DFT results

PET-OMAD-S (machine-learned potential) predicts that monoclinic Ta5Nb3N12 (space group Pm) has an isotropic shear modulus μ (Hill approximation) of 160.8 GPa, a Hill-averaged Young's modulus of 413.6 GPa, a largest normal-mode wavenumber at the simulation cell's Brillouin-zone center of 750.8 cm-1, a Poisson's ratio (Voigt–Reuss–Hill average) of 0.286, a vL (polycrystal) of 6.850 km/s and a transverse sound velocity vt of the polycrystalline aggregate of 3.751 km/s.

MACE-MPA-0 (machine-learned potential) gives V2CoNi2Si4 (space group I4mm) an isotropic shear modulus μ (Hill approximation) of 39.56 GPa, a Hill-averaged Young's modulus of 108.7 GPa, a stiffness matrix element C11 of 193.3 GPa, a stiffness matrix element C12 of 110.7 GPa, a stiffness matrix element C13 of 120.8 GPa and a stiffness matrix element C33 of 202.4 GPa.

PET-MAD-S 1.6 (machine-learned potential) predicts that monoclinic Ti3Si5Ge (space group C2) has an isotropic shear modulus μ (Hill approximation) of 105.5 GPa, a Hill-averaged Young's modulus of 249.0 GPa, a largest normal-mode wavenumber at the simulation cell's Brillouin-zone center of 374.1 cm-1, a formation energy referenced to the P6222 phases of TiSi2 and TiGe2 of 11.87 meV per atom, a Poisson's ratio (Voigt–Reuss–Hill average) of 0.180 and a vL (polycrystal) of 7.628 km/s.

PET-OMat-S (machine-learned potential) gives trigonal WHf2S6 (space group P-31m) an isotropic shear modulus μ (Hill approximation) of 56.79 GPa, a Hill-averaged Young's modulus of 144.0 GPa, a stiffness matrix element C11 of 171.7 GPa, a stiffness matrix element C12 of 71.50 GPa, a stiffness matrix element C13 of 76.00 GPa and a stiffness matrix element C33 of 143.7 GPa.

vdW-DF-cx gives tetragonal CdIn2SiAs4 (space group I-42m) an isotropic shear modulus μ (Hill approximation) of 26.26 GPa, a Hill-averaged Young's modulus of 68.16 GPa, a stiffness matrix element C11 of 81.68 GPa, a stiffness matrix element C12 of 43.07 GPa, a stiffness matrix element C13 of 45.65 GPa and a stiffness matrix element C33 of 74.27 GPa.

r2SCAN predicts that rhombohedral Fr3K2AgSbP (space group R3m) has an isotropic shear modulus μ (Hill approximation) of 7.51 GPa, a Hill-averaged Young's modulus of 19.65 GPa, a formation energy referenced to the R-3m phases of Fr3K2AgSb2 and Fr3K2AgP2 of 0.978 meV per atom, a Poisson's ratio (Voigt–Reuss–Hill average) of 0.308, a vL (polycrystal) of 2.275 km/s and a transverse sound velocity vt of the polycrystalline aggregate of 1.199 km/s.

SevenNet-l3i5 (machine-learned potential) predicts that monoclinic Sn2Te5 (space group C2/m) has an isotropic shear modulus μ (Hill approximation) of 7.05 GPa, a Hill-averaged Young's modulus of 18.80 GPa, a Poisson's ratio (Voigt–Reuss–Hill average) of 0.333, a vL (polycrystal) of 2.173 km/s, a transverse sound velocity vt of the polycrystalline aggregate of 1.088 km/s and a θD^el of 111.2 K.

Stillinger-Weber (force field) gives monoclinic CdHg2Se3 (space group Cc) an isotropic shear modulus μ (Hill approximation) of 22.48 GPa, a Hill-averaged Young's modulus of 58.97 GPa, a Poisson's ratio (Voigt–Reuss–Hill average) of 0.312, a vL (polycrystal) of 3.329 km/s, a transverse sound velocity vt of the polycrystalline aggregate of 1.740 km/s and a θD^el of 190.9 K.

PET-OMat-S (machine-learned potential) predicts that ZrCo2Ni4 (space group I4/mmm) has an isotropic shear modulus μ (Hill approximation) of 66.71 GPa, a Hill-averaged Young's modulus of 177.9 GPa, a stiffness matrix element C11 of 248.8 GPa, a stiffness matrix element C12 of 173.5 GPa, a stiffness matrix element C13 of 108.9 GPa and a stiffness matrix element C33 of 323.4 GPa.

PET-OMAD-S (machine-learned potential) gives tetragonal Zr4TiZn5 (space group P4/mmm) an isotropic shear modulus μ (Hill approximation) of 34.15 GPa, a Hill-averaged Young's modulus of 93.02 GPa, a stiffness matrix element C11 of 126.7 GPa, a stiffness matrix element C12 of 102.6 GPa, a stiffness matrix element C13 of 106.0 GPa and a stiffness matrix element C33 of 127.1 GPa.

MACE-MPA-0 (machine-learned potential) predicts that tetragonal NiZnGa (space group P42/mmc) has an isotropic shear modulus μ (Hill approximation) of 46.00 GPa, a Hill-averaged Young's modulus of 119.3 GPa, a stiffness matrix element C11 of 186.6 GPa, a stiffness matrix element C12 of 15.53 GPa, a stiffness matrix element C13 of 67.15 GPa and a stiffness matrix element C33 of 226.4 GPa.

PET-OMAD-S (machine-learned potential) predicts that monoclinic La4Ir4Zn3Pd (space group P2/m) has an isotropic shear modulus μ (Hill approximation) of 36.65 GPa, a Hill-averaged Young's modulus of 100.3 GPa, a largest normal-mode wavenumber at the simulation cell's Brillouin-zone center of 228.0 cm-1, a formation energy referenced to the Imma phases of LaIrPd and LaIrZn of -34.10 meV per atom, a Poisson's ratio (Voigt–Reuss–Hill average) of 0.368 and a vL (polycrystal) of 3.824 km/s.

SevenNet-0 (machine-learned potential) predicts that tetragonal Pb2Sn2Te3S (space group P4/mmm) has an isotropic shear modulus μ (Hill approximation) of 22.19 GPa, a Hill-averaged Young's modulus of 57.37 GPa, a stiffness matrix element C11 of 103.1 GPa, a stiffness matrix element C12 of 16.21 GPa, a stiffness matrix element C13 of 17.44 GPa and a stiffness matrix element C33 of 106.5 GPa.

SevenNet-0 (machine-learned potential) gives monoclinic TiV3Pd8 (space group C2/m) an isotropic shear modulus μ (Hill approximation) of 37.08 GPa, a Hill-averaged Young's modulus of 103.6 GPa, a largest normal-mode wavenumber at the simulation cell's Brillouin-zone center of 206.4 cm-1, a formation energy referenced to the Immm phases of VPd2 and TiPd2 of -17.36 meV per atom, a Poisson's ratio (Voigt–Reuss–Hill average) of 0.397 and a vL (polycrystal) of 4.711 km/s.

SevenNet-0 (machine-learned potential) predicts that monoclinic La10N2O4Se7S (space group Cm) has an isotropic shear modulus μ (Hill approximation) of 31.14 GPa, a Hill-averaged Young's modulus of 80.52 GPa, a largest normal-mode wavenumber at the simulation cell's Brillouin-zone center of 461.2 cm-1, a formation energy referenced to the C2/m phases of La5NO2S4 and La5NO2Se4 of -4.996 meV per atom, a Poisson's ratio (Voigt–Reuss–Hill average) of 0.293 and a vL (polycrystal) of 4.204 km/s.

PET-MAD-S 1.6+D3(BJ) (machine-learned potential) gives monoclinic Ag2HgGeSSe3 (space group Cm) an isotropic shear modulus μ (Hill approximation) of 12.83 GPa, a Hill-averaged Young's modulus of 35.09 GPa, a Poisson's ratio (Voigt–Reuss–Hill average) of 0.367, a vL (polycrystal) of 3.123 km/s, a transverse sound velocity vt of the polycrystalline aggregate of 1.430 km/s and a θD^el of 163.9 K.